Computed values

compound  symmetry  system  method  remark  result
4H-SiC  -  Fe in an interstitial position (Fe_i), 4H polytype, -2 charge state, defect concentration 1×10²⁰ cm⁻³, free-carrier scattering neglected  PBEsol (partly with r²SCAN force constants) + T-matrix and Boltzmann transport  the same calculation in r2SCAN missed its lab check on dopants that give free carriers; the defect's scattering is probably a little low; from a small supercell, whose images affect the defect strongly  phonon thermal conductivity normal to the c-axis at 300 K 192 W/mK; lattice contribution to the thermal conductivity in the c direction at 300 K 172 W/mK
aluminum arsenide (AlAs)  -  substitutional Cl on the As site (ClAs), charge state +2, free-carrier scattering neglected  PBEsol (partly with r²SCAN force constants) + T-matrix and Boltzmann transport  the same calculation in r2SCAN missed its lab check on dopants that give free carriers; the defect's scattering is probably a little low; rough, as an atom is too loosely held to be harmonic  lattice contribution to the thermal conductivity at 300 K with 1 × 10¹⁷ defects per cm³ 69.8 W/mK; lattice thermal conductivity (LTC) with 1 × 10^18 defects/cm^3 at T = 300 K 65.2 W/mK; phonon thermal conductivity at 300 K and a defect density of 1 × 10¹⁹ cm⁻³ 47.0 W/mK; lattice thermal conductivity at 300 K for a defect concentration of 1 × 10²⁰ cm⁻³ 17.4 W/mK; kL (300 K, defect conc. 1e21 cm⁻³) 3.35 W/mK
Ge  -  B substitutional (BGe), charge state -1, free-carrier scattering neglected  r²SCAN + T-matrix and Boltzmann transport  this method missed its lab check on dopants that give free carriers  lattice contribution to the thermal conductivity at 300 K with 1 × 10¹⁷ defects per cm³ 60.4 W/mK; lattice thermal conductivity (LTC) with 1 × 10^18 defects/cm^3 at T = 300 K 60.1 W/mK; phonon thermal conductivity at 300 K and a defect density of 1 × 10¹⁹ cm⁻³ 58.2 W/mK; lattice thermal conductivity at 300 K for a defect concentration of 1 × 10²⁰ cm⁻³ 47.6 W/mK; kL (300 K, defect conc. 1e21 cm⁻³) 26.4 W/mK
gallium nitride (GaN)  -  substitutional Cd on the Ga site (CdGa), direction-averaged, defect charge -1, carrier-phonon scattering not included  PBEsol (partly with r²SCAN force constants) + T-matrix and Boltzmann transport  the same calculation in r2SCAN missed its lab check on dopants that give free carriers; the defect's scattering is probably a little low  lattice contribution to the thermal conductivity at 300 K with 1 × 10¹⁷ defects per cm³ 224 W/mK; lattice thermal conductivity (LTC) with 1 × 10^18 defects/cm^3 at T = 300 K 220 W/mK; phonon thermal conductivity at 300 K and a defect density of 1 × 10¹⁹ cm⁻³ 194 W/mK; lattice thermal conductivity at 300 K for a defect concentration of 1 × 10²⁰ cm⁻³ 118 W/mK; kL (300 K, defect conc. 1e21 cm⁻³) 47.0 W/mK
α-Al2O3  R-3c, no. 167  substitutional W on the Al site (WAl), charge state +3, free-carrier scattering neglected, defect concentration 1 × 10²⁰ cm⁻³, directionally averaged  PBEsol (partly with r²SCAN force constants) + T-matrix and Boltzmann transport  the same calculation in r2SCAN missed its lab check on dopants that give free carriers; the defect's scattering is probably a little low  κ_lat at 300 K with the defect modeled as a pure force-constant perturbation 28.3 W/mK
monoclinic Ga2O3  -  substitutional Cr on the Ga site (CrGa), 1 × 10²⁰ neutral defects per cm³ on octahedral gallium sites, 3 unpaired spins each, mean over crystal directions  r²SCAN + T-matrix and Boltzmann transport  this method missed its lab check; leaves out scattering by the defect's spin or reorientation  LTC at 300 K with a 20 nm boundary MFP 5.98 W/mK; LTC at 300 K with a 100 nm boundary MFP 9.89 W/mK; LTC at 300 K with a 1000 nm boundary MFP 15.1 W/mK
BN  F-43m, no. 216  As in an interstitial position (As_i), q = +3, defect density 1×10²⁰ cm⁻³, without phonon-carrier scattering  r²SCAN + T-matrix and Boltzmann transport  this method missed its lab check on dopants that give free carriers; the defect's scattering is probably a little low  LTC at 300 K with a 20 nm boundary MFP 45.1 W/mK; LTC at 300 K with a 100 nm boundary MFP 85.9 W/mK; LTC at 300 K with a 1000 nm boundary MFP 128 W/mK
ZnInGaO4  R3m  V on Ga's site, ordered model, charge +2, no free-carrier scattering, 1e20 defects/cm³, averaged over directions  r²SCAN + T-matrix and Boltzmann transport  this method missed its lab check on dopants that give free carriers; the defect's scattering is probably a little low; the real, disordered material conducts heat much less well  κ_lat at 300 K with the defect modeled as a pure force-constant perturbation 22.5 W/mK
indium nitride (InN)  -  substitutional As on the In site (AsIn), direction-averaged, defect charge +2, carrier-phonon scattering not included  r²SCAN + T-matrix and Boltzmann transport  this method missed its lab check on dopants that give free carriers; the defect's scattering is probably a little low  lattice contribution to the thermal conductivity at 300 K with 1 × 10¹⁷ defects per cm³ 118 W/mK; lattice thermal conductivity (LTC) with 1 × 10^18 defects/cm^3 at T = 300 K 115 W/mK; phonon thermal conductivity at 300 K and a defect density of 1 × 10¹⁹ cm⁻³ 101 W/mK; lattice thermal conductivity at 300 K for a defect concentration of 1 × 10²⁰ cm⁻³ 63.1 W/mK; kL (300 K, defect conc. 1e21 cm⁻³) 26.9 W/mK
zinc-blende BP  F-43m, no. 216  substitutional Cl on the P site (ClP), charge state +2, free-carrier scattering neglected  HSE06 (partly with r²SCAN force constants) + T-matrix and Boltzmann transport  the same calculation in r2SCAN missed its lab check on dopants that give free carriers; from a small supercell, whose images affect the defect strongly  lattice contribution to the thermal conductivity at 300 K with 1 × 10¹⁷ defects per cm³ 531 W/mK; lattice thermal conductivity (LTC) with 1 × 10^18 defects/cm^3 at T = 300 K 502 W/mK; phonon thermal conductivity at 300 K and a defect density of 1 × 10¹⁹ cm⁻³ 386 W/mK; lattice thermal conductivity at 300 K for a defect concentration of 1 × 10²⁰ cm⁻³ 187 W/mK; kL (300 K, defect conc. 1e21 cm⁻³) 66.6 W/mK
diamond (C)  -  Pd substitutional (PdC), charge state -1, 3 unpaired electrons, free-carrier scattering neglected, defect concentration 1 × 10²⁰ cm⁻³  r²SCAN + T-matrix and Boltzmann transport  this method missed its lab check on dopants that give free carriers; leaves out scattering by the defect's spin or reorientation  LTC at 300 K with the defect modelled solely by its mass difference ΔM 539 W/mK; κ_lat at 300 K with the defect modeled as a pure force-constant perturbation 834 W/mK
β-Si3N4  -  substitutional As on the N site (AsN), orientational average, charge state +2 on the 6h N site, relaxed to As_i–V_N-like geometry, electron-phonon scattering not included  HSE06 (partly with r²SCAN force constants) + T-matrix and Boltzmann transport  the same calculation in r2SCAN missed its lab check on dopants that give free carriers; the defect's scattering is probably a little low; this method makes the pure crystal's conductivity far too high  lattice contribution to the thermal conductivity at 300 K with 1 × 10¹⁷ defects per cm³ 203 W/mK; lattice thermal conductivity (LTC) with 1 × 10^18 defects/cm^3 at T = 300 K 192 W/mK; phonon thermal conductivity at 300 K and a defect density of 1 × 10¹⁹ cm⁻³ 141 W/mK; lattice thermal conductivity at 300 K for a defect concentration of 1 × 10²⁰ cm⁻³ 60.1 W/mK
gallium antimonide (GaSb)  -  substitutional C on the Ga site (CGa), q = +1, defect density 1×10²⁰ cm⁻³, without phonon-carrier scattering  r²SCAN + T-matrix and Boltzmann transport  this method missed its lab check on dopants that give free carriers; the defect's scattering is probably a little low  κ_lat at 300 K with the defect modeled as a pure force-constant perturbation 26.8 W/mK
zinc-blende GaAs  F-43m  H on As's site, charge -2, H relaxed off the site, like an interstitial beside a vacancy, no free-carrier scattering, 1e20 defects/cm³  PBEsol (partly with r²SCAN force constants) + T-matrix and Boltzmann transport  the same calculation in r2SCAN missed its lab check on dopants that give free carriers; the defect's scattering is probably a little low; may not be converged in the phonon mesh; from a small supercell, whose images affect the defect strongly; rough, as an atom is too loosely held to be harmonic; rough, as it relaxed to another structure than r2SCAN's; that move may be an artifact of one k-point; rough, as its distortion may be an artifact of one k-point  κ_lat at 300 K with the defect modeled as a pure force-constant perturbation 9.62 W/mK
magnesium oxide (MgO)  -  substitutional P on the Mg site (PMg), q = +3, defect density 1×10²⁰ cm⁻³, without phonon-carrier scattering  r²SCAN + T-matrix and Boltzmann transport  this method missed its lab check on dopants that give free carriers; the defect's scattering is probably a little low  κ_lat at 300 K with the defect modeled as a pure force-constant perturbation 42.1 W/mK
zinc-blende AlP  F-43m  Ga on Al's site, neutral  HSE06 (partly with r²SCAN force constants) + T-matrix and Boltzmann transport  the same calculation in r2SCAN missed its lab check  lattice contribution to the thermal conductivity at 300 K with 1 × 10¹⁷ defects per cm³ 105 W/mK; lattice thermal conductivity (LTC) with 1 × 10^18 defects/cm^3 at T = 300 K 104 W/mK; phonon thermal conductivity at 300 K and a defect density of 1 × 10¹⁹ cm⁻³ 95.7 W/mK; lattice thermal conductivity at 300 K for a defect concentration of 1 × 10²⁰ cm⁻³ 62.4 W/mK; kL (300 K, defect conc. 1e21 cm⁻³) 25.7 W/mK
monoclinic HfO2  -  substitutional P on the Hf site (PHf), q = -1, P relaxed off-site, no electron–phonon scattering, defect density 1e20 cm⁻³, isotropic average  r²SCAN + T-matrix and Boltzmann transport  this method missed its lab check on dopants that give free carriers; the host's anharmonic force constants fit less well than usual  LTC at 300 K with the defect modelled solely by its mass difference ΔM 12.2 W/mK
aluminum antimonide (AlSb)  -  substitutional B on the Al site (BAl), charge q = 0, n_def = 1×10²⁰ cm⁻³  PBEsol (partly with r²SCAN force constants) + T-matrix and Boltzmann transport  the same calculation in r2SCAN missed its lab check  LTC at 300 K with a 20 nm boundary MFP 3.83 W/mK; LTC at 300 K with a 100 nm boundary MFP 7.94 W/mK; LTC at 300 K with a 1000 nm boundary MFP 16.1 W/mK
Si  -  Nb substitutional (NbSi), charge state -1, 2 unpaired electrons, free-carrier scattering neglected, defect concentration 1 × 10²⁰ cm⁻³  HSE06 (partly with r²SCAN force constants) + T-matrix and Boltzmann transport  the same calculation in r2SCAN missed its lab check on dopants that give free carriers; leaves out scattering by the defect's spin or reorientation; from a small supercell, whose images affect the defect strongly  LTC at 300 K with the defect modelled solely by its mass difference ΔM 93.4 W/mK; κ_lat at 300 K with the defect modeled as a pure force-constant perturbation 93.0 W/mK
rutile SnO2  P42/mnm  Sc on Sn's site, charge -1, no free-carrier scattering, 1e20 defects/cm³, averaged over directions  r²SCAN + T-matrix and Boltzmann transport  this method missed its lab check on dopants that give free carriers; the defect's scattering is probably a little low  LTC at 300 K with a 20 nm boundary MFP 11.2 W/mK; LTC at 300 K with a 100 nm boundary MFP 21.2 W/mK; LTC at 300 K with a 1000 nm boundary MFP 33.4 W/mK
zinc-blende InP  F-43m  Au on In's site, charge -2, no free-carrier scattering, 1e20 defects/cm³  HSE06 (partly with r²SCAN force constants) + T-matrix and Boltzmann transport  the same calculation in r2SCAN missed its lab check on dopants that give free carriers; the defect's scattering is probably a little low  κ_lat at 300 K with the defect modeled as a pure force-constant perturbation 31.1 W/mK
monoclinic ZrO2  P21/c  vacancy on O's site, fourfold O site, charge +2, no free-carrier scattering, averaged over directions  HSE06 (partly with r²SCAN force constants) + T-matrix and Boltzmann transport  the same calculation in r2SCAN missed its lab check on dopants that give free carriers; the defect's scattering is probably a little low; the host's anharmonic force constants fit less well than usual; a lower structure may have been missed; this charge state may not be the stable one  lattice contribution to the thermal conductivity at 300 K with 1 × 10¹⁷ defects per cm³ 11.1 W/mK; lattice thermal conductivity (LTC) with 1 × 10^18 defects/cm^3 at T = 300 K 11.1 W/mK; phonon thermal conductivity at 300 K and a defect density of 1 × 10¹⁹ cm⁻³ 10.9 W/mK; lattice thermal conductivity at 300 K for a defect concentration of 1 × 10²⁰ cm⁻³ 9.40 W/mK; kL (300 K, defect conc. 1e21 cm⁻³) 5.56 W/mK
zinc-blende Ge0.5Si0.5  -  substitutional In on the Si site (InSi), ordered approximant, net defect charge -1 e, 1×10²⁶ defects/m³, e-ph scattering omitted  HSE06 (partly with r²SCAN force constants) + T-matrix and Boltzmann transport  the same calculation in r2SCAN missed its lab check on dopants that give free carriers; the real, disordered material conducts heat much less well  LTC at 300 K with the defect modelled solely by its mass difference ΔM 63.1 W/mK; κ_lat at 300 K with the defect modeled as a pure force-constant perturbation 84.0 W/mK
aluminum nitride (AlN)  -  substitutional Au on the Al site (AuAl), isotropic average, defect density 1e20 cm-3, +1 charge state, 3 unpaired spins, electron-phonon scattering not included  r²SCAN + T-matrix and Boltzmann transport  this method missed its lab check on dopants that give free carriers; the defect's scattering is probably a little low; leaves out scattering by the defect's spin or reorientation  LTC at 300 K with a 20 nm boundary MFP 28.7 W/mK; LTC at 300 K with a 100 nm boundary MFP 59.4 W/mK; LTC at 300 K with a 1000 nm boundary MFP 89.1 W/mK